Relaxed structures from a DFT study of SiHI2 adsorbed on Si-terminated TaSi2(10-12) precovered with 11.8 Si per nm²

They can include metastable forms and reference structures, such as a clean host or a free molecule. Learned potentials proposed many of the starting structures, and made any amorphous part.

A slab (HI2Si79Ta27), relaxed in rev-vdW-DF2 with the first 45 atoms held:
109
Lattice="14.3049 0 0 -4.6427 10.6756 0 0 0 27.5" pbc="T T F"
Si 10.787 1.638 6
Si 6.519 2.264 6.038
Si -0.298 5.197 6
Si 9.74 5.822 6.038
Si 2.923 8.755 6
Si -1.344 9.381 6.038
Si 13.721 0.529 6.488
Si 2.636 4.087 6.488
Si 5.857 7.646 6.488
Ta 8.317 0.564 6.88
Si 4.068 1.101 6.86
Ta 11.538 4.123 6.88
Si 7.289 4.66 6.86
Ta 0.454 7.681 6.88
Si 10.509 8.218 6.86
Ta 0.257 3.004 7.31
Ta 3.478 6.563 7.31
Ta 6.698 10.121 7.31
Ta 1.67 0.107 7.74
Ta 4.891 3.665 7.74
Ta 8.112 7.224 7.74
Si 9.069 3.049 7.759
Si -2.015 6.607 7.759
Si 1.205 10.166 7.759
Si 12.182 1.921 8.132
Si 1.098 5.48 8.132
Si 4.319 9.038 8.132
Si 6.761 2.045 8.581
Si 2.493 2.671 8.62
Si 9.981 5.604 8.581
Si 5.714 6.229 8.62
Si -1.103 9.162 8.581
Si 8.935 9.788 8.62
Si 9.695 0.936 9.069
Si -1.389 4.494 9.069
Si 1.831 8.053 9.069
Si 0.042 1.508 9.442
Si 3.263 5.067 9.442
Si 6.483 8.625 9.442
Ta 4.291 0.971 9.461
Ta 7.512 4.53 9.461
Ta 10.733 8.088 9.461
Ta 10.536 3.411 9.891
Ta -0.548 6.97 9.891
Ta 2.672 10.528 9.891
Si 5.049 3.463 10.306
Si 8.242 7.006 10.282
Ta 4.08 7.64 10.336
Si -2.829 10.556 10.285
Ta 11.939 0.519 10.355
Ta 0.862 4.083 10.359
Si 8.186 2.294 10.714
Si 11.391 5.865 10.667
Si 0.3 9.411 10.701
Si 5.97 6.023 11.133
Si 9.19 9.601 11.136
Si 2.749 2.475 11.154
Si 12.788 3.104 11.19
Si 4.904 10.145 11.171
Si 1.69 6.65 11.293
Si 5.672 1.35 11.64
Si 8.899 4.882 11.631
Si -2.149 8.414 11.66
Ta 3.544 4.949 12.043
Ta 0.311 1.394 12.052
Si 10.373 1.937 12.148
Si -0.742 5.494 12.122
Ta 6.767 8.495 12.103
Si 2.449 9.02 12.098
Ta 9.723 7.372 12.319
Ta 3.224 0.22 12.365
Ta 6.522 3.803 12.408
Ta 11.106 4.498 12.844
Ta 7.845 0.895 12.927
Si 4.273 7.399 12.941
Si 12.139 0.29 13.015
Si 1.185 3.867 12.988
Ta 0.058 8.04 12.956
Si 4.204 2.646 13.243
Si -3.678 9.718 13.24
Si 7.439 6.185 13.286
Si 12.863 2.646 13.638
Si 5.29 10.223 13.639
Si 0.874 10.452 13.604
Si 8.939 3.265 13.672
Si -2.452 6.876 13.699
Si 1.884 1.651 14.186
Si 5.215 5.284 14.159
Si 8.501 8.685 14.343
Si 2.447 5.719 14.485
Si 0.107 5.768 14.471
Si 2.414 8.093 14.457
Si 9.364 6.352 14.735
Si 6.033 7.671 14.732
Si 13.905 0.474 14.791
Si 6.898 2.968 14.828
Si -1.238 9.805 14.78
Si -1.757 4.346 15.19
Si 6.779 0.747 15.437
Si 3.834 9.805 15.495
Si 3.715 2.371 15.551
Si 10.133 4.268 15.579
Si -1.254 7.586 15.571
Si 3.871 4.648 16.002
Si 4.647 0.369 16.487
I 7.003 5.596 18.044
Si 4.53 5.493 18.074
I 3.512 7.71 18.497
H 4.148 4.636 19.233

A slab (HI2Si79Ta27), relaxed in rev-vdW-DF2 with the first 45 atoms held:
109
Lattice="14.3049 0 0 -4.6427 10.6756 0 0 0 27.5" pbc="T T F"
Si 10.787 1.638 6
Si 6.519 2.264 6.038
Si -0.298 5.197 6
Si 9.74 5.822 6.038
Si 2.923 8.755 6
Si -1.344 9.381 6.038
Si 13.721 0.529 6.488
Si 2.636 4.087 6.488
Si 5.857 7.646 6.488
Ta 8.317 0.564 6.88
Si 4.068 1.101 6.86
Ta 11.538 4.123 6.88
Si 7.289 4.66 6.86
Ta 0.454 7.681 6.88
Si 10.509 8.218 6.86
Ta 0.257 3.004 7.31
Ta 3.478 6.563 7.31
Ta 6.698 10.121 7.31
Ta 1.67 0.107 7.74
Ta 4.891 3.665 7.74
Ta 8.112 7.224 7.74
Si 9.069 3.049 7.759
Si -2.015 6.607 7.759
Si 1.205 10.166 7.759
Si 12.182 1.921 8.132
Si 1.098 5.48 8.132
Si 4.319 9.038 8.132
Si 6.761 2.045 8.581
Si 2.493 2.671 8.62
Si 9.981 5.604 8.581
Si 5.714 6.229 8.62
Si -1.103 9.162 8.581
Si 8.935 9.788 8.62
Si 9.695 0.936 9.069
Si -1.389 4.494 9.069
Si 1.831 8.053 9.069
Si 0.042 1.508 9.442
Si 3.263 5.067 9.442
Si 6.483 8.625 9.442
Ta 4.291 0.971 9.461
Ta 7.512 4.53 9.461
Ta 10.733 8.088 9.461
Ta 10.536 3.411 9.891
Ta -0.548 6.97 9.891
Ta 2.672 10.528 9.891
Si 5.047 3.468 10.304
Si 8.242 7.006 10.285
Ta 4.082 7.636 10.332
Si -2.829 10.56 10.287
Ta 11.937 0.52 10.356
Ta 0.861 4.083 10.354
Si 8.18 2.299 10.714
Si 11.389 5.868 10.667
Si 0.302 9.41 10.698
Si 5.97 6.02 11.137
Si 9.189 9.604 11.139
Si 2.751 2.481 11.157
Si 12.788 3.105 11.196
Si 4.905 10.144 11.179
Si 1.689 6.642 11.288
Si 5.677 1.357 11.631
Si 8.89 4.884 11.637
Si -2.154 8.421 11.658
Ta 3.552 4.948 12.027
Ta 0.315 1.404 12.053
Si 10.371 1.936 12.145
Si -0.736 5.497 12.127
Ta 6.77 8.495 12.098
Si 2.471 9.003 12.1
Ta 9.718 7.372 12.329
Ta 3.225 0.231 12.372
Ta 6.511 3.807 12.409
Ta 11.101 4.5 12.843
Ta 7.847 0.888 12.927
Si 4.268 7.37 12.948
Si 12.118 0.293 13.021
Si 1.209 3.899 12.981
Ta 0.053 8.04 12.962
Si -3.689 9.722 13.248
Si 4.203 2.646 13.251
Si 7.402 6.181 13.296
Si 0.894 10.433 13.533
Si 12.86 2.651 13.65
Si 8.941 3.262 13.667
Si -2.442 6.874 13.698
Si 5.272 10.177 13.656
Si 1.866 1.68 14.188
Si 5.151 5.198 14.237
Si 8.488 8.684 14.349
Si 2.384 8.03 14.448
Si 0.195 5.787 14.474
Si 2.562 5.636 14.605
Si 9.356 6.325 14.727
Si 6.014 7.668 14.726
Si 13.894 0.491 14.781
Si -1.321 9.779 14.753
Si 6.93 3.061 14.879
Si -1.737 4.403 15.162
Si 6.815 0.798 15.403
Si 3.567 2.701 15.55
Si 3.786 9.749 15.528
Si 10.159 4.255 15.587
Si -1.247 7.567 15.581
Si 4.566 0.609 16.115
Si 3.993 4.896 16.387
I 1.464 8.486 18.299
Si 0.261 10.662 18.343
H -0.946 10.466 19.199
I 6.31 1.721 19.391

A slab (HI2Si79Ta27), relaxed in rev-vdW-DF2 with the first 45 atoms held:
109
Lattice="14.3049 0 0 -4.6427 10.6756 0 0 0 27.5" pbc="T T F"
Si 10.787 1.638 6
Si 6.519 2.264 6.038
Si -0.298 5.197 6
Si 9.74 5.822 6.038
Si 2.923 8.755 6
Si -1.344 9.381 6.038
Si 13.721 0.529 6.488
Si 2.636 4.087 6.488
Si 5.857 7.646 6.488
Ta 8.317 0.564 6.88
Si 4.068 1.101 6.86
Ta 11.538 4.123 6.88
Si 7.289 4.66 6.86
Ta 0.454 7.681 6.88
Si 10.509 8.218 6.86
Ta 0.257 3.004 7.31
Ta 3.478 6.563 7.31
Ta 6.698 10.121 7.31
Ta 1.67 0.107 7.74
Ta 4.891 3.665 7.74
Ta 8.112 7.224 7.74
Si 9.069 3.049 7.759
Si -2.015 6.607 7.759
Si 1.205 10.166 7.759
Si 12.182 1.921 8.132
Si 1.098 5.48 8.132
Si 4.319 9.038 8.132
Si 6.761 2.045 8.581
Si 2.493 2.671 8.62
Si 9.981 5.604 8.581
Si 5.714 6.229 8.62
Si -1.103 9.162 8.581
Si 8.935 9.788 8.62
Si 9.695 0.936 9.069
Si -1.389 4.494 9.069
Si 1.831 8.053 9.069
Si 0.042 1.508 9.442
Si 3.263 5.067 9.442
Si 6.483 8.625 9.442
Ta 4.291 0.971 9.461
Ta 7.512 4.53 9.461
Ta 10.733 8.088 9.461
Ta 10.536 3.411 9.891
Ta -0.548 6.97 9.891
Ta 2.672 10.528 9.891
Si 5.047 3.468 10.304
Si 8.241 7.005 10.285
Ta 4.083 7.636 10.333
Si -2.83 10.559 10.286
Ta 11.937 0.52 10.357
Ta 0.861 4.083 10.354
Si 8.181 2.298 10.716
Si 11.39 5.868 10.667
Si 0.302 9.411 10.697
Si 5.97 6.019 11.138
Si 9.188 9.603 11.14
Si 2.75 2.481 11.157
Si 12.788 3.105 11.195
Si 4.905 10.144 11.18
Si 1.69 6.642 11.287
Si 5.678 1.356 11.633
Si 8.891 4.884 11.637
Si -2.154 8.422 11.656
Ta 3.551 4.946 12.028
Ta 0.315 1.404 12.051
Si 10.372 1.937 12.146
Si -0.734 5.496 12.128
Ta 6.771 8.495 12.099
Si 2.473 9.005 12.099
Ta 9.719 7.372 12.33
Ta 3.225 0.231 12.367
Ta 6.511 3.806 12.411
Ta 11.102 4.502 12.843
Ta 7.847 0.888 12.933
Si 4.266 7.368 12.948
Si 12.121 0.292 13.024
Si 1.207 3.898 12.981
Ta 0.055 8.041 12.957
Si -3.688 9.723 13.249
Si 4.202 2.643 13.252
Si 7.403 6.179 13.296
Si 0.893 10.43 13.533
Si 12.86 2.651 13.648
Si 8.944 3.262 13.67
Si -2.44 6.878 13.695
Si 5.275 10.175 13.656
Si 1.86 1.671 14.186
Si 5.148 5.195 14.238
Si 2.382 8.023 14.446
Si 8.491 8.682 14.352
Si 0.193 5.795 14.476
Si 2.558 5.631 14.609
Si 9.357 6.325 14.727
Si 6.014 7.666 14.724
Si -1.312 9.791 14.748
Si 13.898 0.487 14.789
Si 6.931 3.052 14.877
Si -1.732 4.401 15.162
Si 6.816 0.79 15.413
Si 3.788 9.741 15.523
Si 3.553 2.7 15.55
Si 10.165 4.258 15.587
Si -1.245 7.574 15.578
Si 4.567 0.622 16.119
Si 3.986 4.894 16.386
I 1.31 8.46 18.34
Si -0.134 10.482 18.305
I -2.507 9.962 18.758
H 4.992 0.682 19.412

A slab (HI2Si79Ta27), relaxed in rev-vdW-DF2 with the first 45 atoms held:
109
Lattice="14.3049 0 0 -4.6427 10.6756 0 0 0 27.5" pbc="T T F"
Si 10.787 1.638 6
Si 6.519 2.264 6.038
Si -0.298 5.197 6
Si 9.74 5.822 6.038
Si 2.923 8.755 6
Si -1.344 9.381 6.038
Si 13.721 0.529 6.488
Si 2.636 4.087 6.488
Si 5.857 7.646 6.488
Ta 8.317 0.564 6.88
Si 4.068 1.101 6.86
Ta 11.538 4.123 6.88
Si 7.289 4.66 6.86
Ta 0.454 7.681 6.88
Si 10.509 8.218 6.86
Ta 0.257 3.004 7.31
Ta 3.478 6.563 7.31
Ta 6.698 10.121 7.31
Ta 1.67 0.107 7.74
Ta 4.891 3.665 7.74
Ta 8.112 7.224 7.74
Si 9.069 3.049 7.759
Si -2.015 6.607 7.759
Si 1.205 10.166 7.759
Si 12.182 1.921 8.132
Si 1.098 5.48 8.132
Si 4.319 9.038 8.132
Si 6.761 2.045 8.581
Si 2.493 2.671 8.62
Si 9.981 5.604 8.581
Si 5.714 6.229 8.62
Si -1.103 9.162 8.581
Si 8.935 9.788 8.62
Si 9.695 0.936 9.069
Si -1.389 4.494 9.069
Si 1.831 8.053 9.069
Si 0.042 1.508 9.442
Si 3.263 5.067 9.442
Si 6.483 8.625 9.442
Ta 4.291 0.971 9.461
Ta 7.512 4.53 9.461
Ta 10.733 8.088 9.461
Ta 10.536 3.411 9.891
Ta -0.548 6.97 9.891
Ta 2.672 10.528 9.891
Si 5.049 3.462 10.305
Si 8.242 7.006 10.282
Ta 4.08 7.64 10.336
Si -2.829 10.556 10.284
Ta 11.939 0.519 10.355
Ta 0.862 4.082 10.359
Si 8.186 2.294 10.714
Si 11.391 5.865 10.667
Si 0.3 9.411 10.701
Si 5.97 6.023 11.133
Si 9.19 9.601 11.136
Si 2.75 2.475 11.154
Si 12.788 3.104 11.19
Si 4.904 10.145 11.171
Si 1.69 6.65 11.293
Si 5.672 1.35 11.64
Si 8.899 4.883 11.631
Si -2.149 8.414 11.66
Ta 3.545 4.949 12.043
Ta 0.311 1.394 12.052
Si 10.374 1.937 12.148
Si -0.742 5.494 12.122
Ta 6.767 8.495 12.103
Si 2.449 9.02 12.098
Ta 9.722 7.372 12.32
Ta 3.224 0.22 12.365
Ta 6.522 3.803 12.408
Ta 11.105 4.498 12.845
Ta 7.845 0.896 12.928
Si 4.273 7.399 12.941
Si 12.142 0.291 13.016
Si 1.185 3.867 12.988
Ta 0.058 8.04 12.956
Si 4.205 2.646 13.244
Si -3.678 9.718 13.24
Si 7.437 6.185 13.287
Si 12.863 2.647 13.639
Si 5.292 10.225 13.638
Si 0.874 10.453 13.604
Si 8.938 3.265 13.671
Si -2.452 6.876 13.699
Si 1.883 1.651 14.186
Si 5.216 5.283 14.159
Si 8.502 8.686 14.343
Si 2.447 5.723 14.48
Si 0.107 5.768 14.47
Si 2.415 8.098 14.456
Si 9.363 6.351 14.735
Si 6.031 7.673 14.73
Si 13.908 0.475 14.792
Si 6.899 2.973 14.831
Si -1.237 9.807 14.781
Si -1.759 4.347 15.191
Si 6.778 0.75 15.436
Si 3.836 9.81 15.494
Si 3.711 2.375 15.552
Si 10.131 4.268 15.579
Si -1.254 7.587 15.571
Si 3.868 4.653 16.001
Si 4.647 0.374 16.488
Si 4.518 5.508 18.073
I 6.989 5.651 18.054
I 3.462 7.709 18.494
H 4.146 4.645 19.23
